Computed values

crystal & case & theory & remark & shift of the electron barrier (positive if the effective work function rises) [eV] \\
\hline
V_O in a TiN(001)/m-HfO2(010)/TiN(001) stack & monoclinic HfO2 region, 4.4 Å away from the last atomic plane of the electrode at interface 2, bonded to 4×Hf, 9.4×10¹³ cm⁻² & LAK & one site in one model; only its sign was checked against measurements & 0.03 \\
interstitial F in a metal/insulator/metal stack of amorphous SiO2 between Mo(110) electrodes, with 1.8 more O per nm² & electrode side of interface 1, 2.8 Å from the interface, 8.9×10¹³ /cm² & LAK & one site in one model; includes a wider rearrangement of the stack; only its sign was checked against measurements & -0.07 \\
extra H atom at an interstitial site in a stack of monoclinic HfO2(001) between TaC(001) electrodes & electrode side of interface 2, 3.8 Å from the interface, 7.5×10¹³ /cm² & DFT-HSE06 & one site in one model; only its sign was checked against measurements & 0.01 \\
interstitial O in a stack of monoclinic HfO2(010) between Mo(110) electrodes & 3.4 Å inside the electrode from interface 1, 9.4×10¹³ per cm² & DFT-r2SCAN & one site in one model; only its sign was checked against measurements & 0.01 \\
Al on Ru's site in a stack of amorphous SiO2 between Ru(0001) electrodes with 1.1 more O per nm² & in the electrode's outer plane at interface 1, at a site bonded to 1 O + 9 Ru, 10.5×10¹³ per cm² & DFT-PBEsol & one site in one model; only its sign was checked against measurements & -0.06 \\
H interstitial in a stack of amorphous Al2O3 between two TiN(001) electrodes & 1.1 Å from the outermost electrode layer at interface 1, areal density 8.6×10¹³ cm⁻² & LAK & one site in one model; only its sign was checked against measurements & -0.07 \\
extra N atom at an interstitial site in a stack of monoclinic HfO2(001) between Ti3AlC(001) electrodes & outer atomic plane of the electrode at interface 1, 7.5·10¹³ per square centimeter & LAK & one site in one model; only its sign was checked against measurements & -0.02 \\
La-substituted Si site in an a-SiO2 stack with W(110) electrodes on both sides and 1.8 more O per square nanometre & 3.0 Å from the electrode's outer plane at interface 1, at a site bonded to 4 O, 8.8×10¹³ per cm² & DFT-PBEsol & one site in one model; the defect moves or rebonds away from this site; includes another atom's leaving its site; only its sign was checked against measurements & -0.22 \\
Cl in place of O in the a-HfO2 stack between TaN(001) electrodes, with an added 4.8 O/nm² & at interface 1, 2.0 Å away from the last atomic plane of the electrode, bonded to 2×Hf and 1×Ta, 8.0×10¹³ cm⁻² & DFT-HSE06 & one site in one model; includes a wider rearrangement of the stack; only its sign was checked against measurements & -0.20 \\
interstitial F in a stack of orthorhombic Hf0.5Zr0.5O2 between TiN(111) electrodes with 5.6 more O per nm² & 2.4 Å from the electrode's outer plane at interface 1, 6.3×10¹³ per cm² & LAK & one site in one model; the oxide holds a little charge at the Fermi level; only its sign was checked against measurements & 0.15 \\
N on O's site in a stack of amorphous ZrO2 between TiN(001) electrodes with 5.2 more O per nm² & 2.0 Å from the electrode's outer plane at interface 1, at a site bonded to 1 Ti + 2 Zr, 8.6×10¹³ per cm² & DFT-HSE06 & one site in one model; only its sign was checked against measurements & 0.11 \\
interstitially incorporated nitrogen in a W(001)/Hf0.5Zr0.5O2 (orthorhombic)/W(001) trilayer & 1.5 Å from the outermost electrode layer at interface 1, areal density 7.5×10¹³ cm⁻² & LAK & one site in one model; another form of the defect shifts it differently; only its sign was checked against measurements & -0.10 \\
W vacancy in a stack of amorphous Al2O3 between W(110) electrodes with 6.2 more O per nm² & in the interfacial atomic layer of the electrode at interface 1, 2 O and 6 W nearest neighbours, areal density 8.8×10¹³ cm⁻² & DFT-HSE06 & one site in one model; includes a wider rearrangement of the stack; only its sign was checked against measurements & 0.36 \\
V_O in an Mo(110)/a-Al2O3/Mo(110) stack with 6.2 extra O atoms per nm² & 3-fold Al-coordinated site in a-Al2O3, 3.9 Å from the electrode's outermost plane at interface 2, 8.9×10¹³ cm⁻² & LAK & one site in one model; includes a wider rearrangement of the stack; only its sign was checked against measurements & -0.48 \\
an O vacancy in a stack of monoclinic HfO2(010) between W(110) electrodes with 5.6 more O per nm² & 1.9 Å from the electrode's outer plane at interface 2, at a site bonded to 2 Hf + 1 W, 9.4×10¹³ per cm² & LAK & one site in one model; only its sign was checked against measurements & -0.10 \\
O in place of N in the a-SiO2 stack between TiN(001) electrodes, with an added 1.7 O/nm² & electrode termination layer at interface 1, number of Ti neighbours = 5, sheet density 8.6×10¹³/cm² & DFT-HSE06 & one site in one model; only its sign was checked against measurements & -0.03 \\